Simulation summary

BaCuAs [No. 109], (110) facet, 6.2 Å thick film / HSE06 / mean distance to the nearest neighbour 2.602 Å / distance between the film's outermost nuclei 4.655 Å / shortest distance between two atoms 2.312 Å
BeZnSn2As4 [No. 82], (100) facet, 14.3 Å thick film / HSE06 / mean distance to the nearest neighbour 2.392 Å / distance between the film's outermost nuclei 14.45 Å / shortest distance between two atoms 2.235 Å
magnesium telluride [No. 136], (100) facet, 3.9 Å thick film / HSE06 / mean distance to the nearest neighbour 2.724 Å / distance between the film's outermost nuclei 1.446 Å / shortest distance between two atoms 2.724 Å
CV2 [No. 60], (110) facet, 10.6 Å thick film / r²SCAN / mean distance to the nearest neighbour 1.966 Å / distance between the film's outermost nuclei 9.393 Å / shortest distance between two atoms 1.887 Å
Sc5Sb4Te [I4/m], (001) surface, 8.7 Å film / r²SCAN / mean distance to the nearest neighbour 2.872 Å / distance between the film's outermost nuclei 6.142 Å / shortest distance between two atoms 2.807 Å
La3NPBi [P21/m], (010) surface, 6.5 Å film / r²SCAN / mean distance to the nearest neighbour 2.566 Å / distance between the film's outermost nuclei 4.554 Å / shortest distance between two atoms 2.136 Å
Ba2RhNi2 [R-3m], (11-20) surface, 4.2 Å film / GGA-PBEsol / mean distance to the nearest neighbour 2.475 Å / distance between the film's outermost nuclei 2.815 Å / shortest distance between two atoms 2.366 Å
Cs2TeCl4Br2 [No. 139], (100) facet, 7.5 Å thick film / HSE06 / mean distance to the nearest neighbour 2.821 Å / distance between the film's outermost nuclei 7.296 Å / shortest distance between two atoms 2.486 Å
Sn2MnTe4 [No. 12], (110) facet, 11.7 Å thick film / GGA-PBEsol / mean distance to the nearest neighbour 2.755 Å / distance between the film's outermost nuclei 10.77 Å / shortest distance between two atoms 2.615 Å
In2Ga3PSb4 [No. 160], (11-20) facet, 8.7 Å thick film / r²SCAN / mean distance to the nearest neighbour 2.608 Å / distance between the film's outermost nuclei 7.787 Å / shortest distance between two atoms 2.318 Å
Nb2NiAs [No. 11], (010) facet, 3.6 Å thick film / r²SCAN / mean distance to the nearest neighbour 2.467 Å / distance between the film's outermost nuclei 2.564 Å / shortest distance between two atoms 2.413 Å
Pt3Ni2Al [No. 65], (010) facet, 5.8 Å thick film / GGA-PBEsol / mean distance to the nearest neighbour 2.567 Å / distance between the film's outermost nuclei 3.913 Å / shortest distance between two atoms 2.547 Å